Computed values

With r²SCAN with HSE06's shift, we obtain for amorphous Ge₁₇As₈Se₇₅ (remark: a learned potential made the glass) a refractive index at 1550 nm of 2.513. With r2SCAN meta-GGA, we obtain for amorphous Si73Ca27 oxynitride with 17% N (remark: a learned potential made the glass) a static dielectric constant of 8.04.